Cd2Mg4S2Te3Se (Cm) was studied in optB88-vdW (remark: doubtful: it includes the strain energy of another functional's geometry), where its formation enthalpy equals -1.00 eV per atom. CoRhPt4 (Cmmm) ((1,1) superlattice) was studied in r2SCAN meta-GGA, where its ρ equals 17.97 g cm⁻³, its mean NN distance equals 2.687 Å, its a-axis length equals 3.849 Å, its lattice parameter b equals 11.71 Å, its c equals 3.861 Å and its average distance between Rh and its 12 nearest neighbours equals 2.704 Å. Within BLYP, CrAu5 (Cmmm) is found to have a magnetization M of 0.71 μB per atom. ordered Mg2Zn0.5Hg0.5As2 (P3m1) ((1,1) superlattice) was studied in PET-OMat-S (machine-learned potential), where its elastic tensor component C44 equals 17.07 GPa, its ν (Hill average) equals 0.339, its polycrystalline longitudinal sound velocity equals 3.936 km/s, its vt (polycrystal) equals 1.942 km/s and its ΘD (elastic) equals 233.6 K. Hf2ZrN (Cmmm) was studied in DFT-LDA, where its formation enthalpy equals -1.13 eV per atom. Within OFR2, ordered GePoTe0.5S0.5 (P-1) ((2,2) superlattice) is found to have an average DOS within approximately ±0.4 eV of the Fermi level of 0.367 states/eV per atom. Ta4VW (Pmmm) (1 + 1 superlattice) was studied in DFT (PBEsol), where its K0 equals 220 GPa. FeB-type TiSi (Pnma) was studied in DFT (PBEsol), where its average volume per atom equals 14.5 Å³ per atom.